First-principles data

Formula, Space group, Functional, Result
GaFe2Sc6, Immm, r2SCAN, DOS(EF) 0.78 per eV per atom
Ru2SeS3, P21, r2SCAN, volume per atom 16 Å3/atom
ZnWHf2, P4/mmm, r2SCAN, zz component of the Zn electric-field-gradient tensor in its principal axis system -1.31 ×10²¹ V/m²; zinc electric field gradient (EFG) asymmetry parameter 0.00; size of the Zn NMR quadrupolar coupling CQ 3.87 MHz; highest zero-field quadrupole resonance frequency of the Zn nuclei 1.16 MHz
LiBa3IrO6, C2/c, r2SCAN shifted to the HSE06 gap, calculated absorption onset relative to the band gap 0.04 eV; direct-transition absorption onset at α = 10 × 10⁴ cm⁻¹ 1.73 eV
MnFe, Pmmn, r2SCAN, unscreened Drude plasma frequency ħω_p 3.70 eV; minimum unscreened plasma energy over polarizations 1.74 eV; ħω of the lowest plasmon 15.17 eV; plasmonic quality factor −ε1/ε2 at 633 nm 0.03; solar absorptance αs (opaque) 42 %; luminous transmittance of a 10 nm thick film 18 %
BiSnIn5, P4/mmm, r2SCAN, density of states at the Fermi level with spin-orbit coupling 0.45 per eV per atom
Np2PaRb2Se6, C2/m, r2SCAN+rVV10 shifted to the HSE06 gap, static index of refraction (electronic only) 2.29; ε_inf 5.23; real part of the complex refractive index at 589 nm 2.65; Δn (long-wavelength limit) 0.370; birefringence Δn at 589 nm 0.900; direct-transition absorption onset at α = 1 × 10⁴ cm⁻¹ 2.00 eV
Nb4Li3O12, P1, r2SCAN, bulk-to-shear modulus ratio 1.63; P-wave velocity VP 6.25 km s⁻¹; transverse sound velocity 3.63 km s⁻¹; Debye velocity 4.03 km s⁻¹; characteristic Debye temperature Θ 534 K; minimum lattice thermal conductivity 1.5 W m-1 K-1